DFT results

r2SCAN meta-GGA predicts that an O atom (bonded to 1 In and 2 Ga; 2.96 Å from the defect) at an O vacancy holding one H (charge -1; as H on metal; the missing O was bonded to 3 In and 1 Ga; nearest metals Ga at 1.9 Å, In at 2.4 Å, In at 2.6 Å, In at 2.7 Å and In at 3.1 Å) in amorphous In-Ga oxide (In:Ga = 1:1) (remark: not checked against measurements; a learned potential made the glass; it may ionize in a larger cell; metals trap two of the electrons, and in HSE06 such forms are almost never as stable as charge +1; includes a lasting rearrangement of the glass; without the cell's charged background, about 0.2 eV higher per unit of positive charge; with the core hole its sign may differ) has an initial-state O 1s binding-energy shift (relative to its element's mean in the defect-free film) of -0.33 eV and an initial-state O 1s binding-energy shift (relative to the same atom without the defect) of -0.07 eV. r2SCAN+rVV10 predicts that the reaction Al(dmae)2* + F* → Al vacancy + AlF(dmae)2(g) (dmae = 2-dimethylaminoethoxide) at a top Al atom (originally bonded to 3 F and 3 O) on fluorinated α-Al2O3(0001) with 10.2×10¹⁴ F/cm² (after surface restructuring, in a cell of 1.37 nm²) (remark: not checked against measurements; the surface has many rebuilt forms, and lower ones may exist) has a desorption energy of the etch product of 6.48 eV. transition-state theory on PBEsol with r2SCAN+rVV10's prefactor gives a Zr monomer at a close-packed step on W(110) (remark: the same calculation in r2SCAN+rVV10 missed its lab check on barriers) a rate per path of descending the step by a hop (25 °C) of 1.2e-17 s⁻¹, a rate per path of descending the step by a hop (100 °C) of 9.9e-12 s⁻¹, a rate per path of descending the step by a hop (250 °C) of 5.4e-05 s⁻¹ and a rate per path of descending the step by a hop (400 °C) of 0.29 s⁻¹. PBEsol on rescaled r2SCAN geometries predicts that sulfur trapped by the nitrogen vacancy in hexagonal TaN (No. 187) (6 Ta and 8 N around the S atom, energy to form the vacancy counted, S2 gas as the S source, removed N placed in a pure N reservoir) (remark: not checked against measurements) has a solution energy (without zero-point energy) of 2.01 eV and a solution energy (with zero-point energy from r2SCAN) of 2.08 eV. rev-vdW-DF2 predicts that a bilayer of GaSe-type Ga2SSe (Se-Ga-Ga-S from the bottom) on GaSe in AbbA BaaB stacking (site letters run upward, cations lowercase and anions uppercase, layers constrained to equal in-plane lattice constants) (remark: not checked against measurements) has an electrostatic potential step (vacuum above minus below) of -265.8 mV, an interlayer shear mode of rigid layers of 12.9 cm-1 and an interlayer breathing mode of rigid layers of 26.4 cm-1. r2SCAN meta-GGA predicts that phosphorus trapped by the silicon vacancy in cubic Ni3Si (No. 221) (nearest neighbors of P: 12 Ni) has a Bader charge of P of -0.28 e and a Bader volume of P of 12.6 Å³. r2SCAN meta-GGA gives Ti-site Zn in amorphous Ru50Ti50 (mean value over the sites sampled) (remark: not checked against measurements; a learned potential made the glass; only 1 site gave a value; sites were chosen for an easy hop of the host's atom) a binding energy to a neighbouring Ti vacancy (positive if they attract) of 0.02 eV and a barrier to hop into a neighbouring Ti vacancy of 0.99 eV. harmonic transition-state theory on rev-vdW-DF2 gives TaF5* dissociation to TaF4* + F* over Al-precovered, Al-terminated Al3Ta(110) (17.2 adatoms/nm²) (in-plane cell area 1.4 nm²) (remark: this method missed its lab check on clean surfaces' barriers; may be too fast, as any rise to the separated fragments isn't counted) a log10 of the forward rate constant in s⁻¹ (200 °C) of 9.5, a log10 of the forward rate constant in s⁻¹ (300 °C) of 10.0, a log10 of the forward rate constant in s⁻¹ (400 °C) of 10.3 and a log10 of the reaction probability per collision from the gas (300 °C) of -0.2. RPBE on r2SCAN geometries gives Nb-site Na in amorphous NbN (mean value over the sites sampled) (remark: not checked against measurements; a learned potential made the glass; sites were chosen for an easy hop of the host's atom) a binding energy to a neighbouring Nb vacancy (positive if they attract) of 0.18 eV, a barrier to hop into a neighbouring Nb vacancy of 0.33 eV and an activation energy of the vacancy hop relative to Nb's own (barrier difference less binding) of -1.61 eV. r2SCAN-D4/SMD//B3LYP-D4 with no outer waters predicts that the complexation reaction [Sc(H2O)7]³⁺ + C6H4O2²⁻ = [Sc(C6H4O2)(H2O)4]⁺ + 3 H2O in water (ligand, in any protonation state: catecholate) (remark: the same calculation in ωB97M-V/SMD missed its lab check; the method's mean absolute error on like measurements is 10.1 log units) has a log10 of the binding constant at 25 °C of 38.4. r2SCAN on HSE06 geometries predicts that a tin-for-zirconium substitution (SnZr) in monoclinic ZrO2 (charge -1, spin 1/2, about C1 symmetry, nucleus: O with 2 Zr at 2.03 to 2.12 Å and 1 Sn at 2.10 Å, 2.1 Å from the atom with the most spin) (remark: this charge is never the stable one) has a quadrupole coupling eQVzz/h of ¹⁷O of -2.79 MHz and a net spin on the atom (in its Voronoi cell) of 0.062 electrons. harmonic transition-state theory on RPBE//rev-vdW-DF2 gives Al(CH3)2Cl* → Al(CH3)2* + Cl* on F-precovered, Al-terminated RuAl(100) (13.0 F/nm²) (in-plane cell area 1.07 nm²) (remark: the surface itself rearranges; the layer rearranges into a higher form than its reference, and a lower one may exist; an adsorbed state may be short-lived; may be too fast, as any rise to the separated fragments isn't counted) a log10 of the forward rate constant in s⁻¹ (200 °C) of 7.5, a log10 of the forward rate constant in s⁻¹ (300 °C) of 8.3 and a log10 of the forward rate constant in s⁻¹ (400 °C) of 8.9. HSE06 on r2SCAN geometries predicts that an excess Ni atom in non-crystalline Hf2Si2O5N2 (charge +2, Fermi level at the gap centre, ⟨lowest-energy site⟩ averaged over the simulation cells) (remark: not checked against measurements; a learned potential made the glass) has a solution energy (against a free Ni atom) of -2.89 eV. r2SCAN+rVV10 predicts that monolayer SnSe2 on a polar monolayer of α-In2Se3-type Ga2Se3 (1×1 on 1×1 cells, the polar layer strained to fit, the polar layer's dipole towards SnSe2, which lies on its fourfold side) (remark: not checked against measurements; rough, as the gap is nearly or fully closed) has an electrostatic potential step (vacuum above minus below) of 1.163 V. r2SCAN+rVV10//rev-vdW-DF2 gives the dissociation of adsorbed Si2H6 into adsorbed SiH3SiH2 and H on Ni/Si-terminated NiSi(111) with 6.9 preadsorbed Cl atoms per nm² (in-plane cell area 1.16 nm²) (remark: not checked against measurements; the layer rearranges into a higher form than its reference, and a lower one may exist) a reaction energy (each species adsorbed separately) of -0.41 eV. r2SCAN on HSE06 geometries gives Be on C's site in 4H-SiC (P63mc) (4H polytype, charge +3, spin 1/2, on the quasi-cubic site of C, about C1 symmetry, nucleus: Si with 3 C at 1.85 to 1.88 Å, with the most spin) a net spin on the atom (in its Voronoi cell) of 0.237 electrons.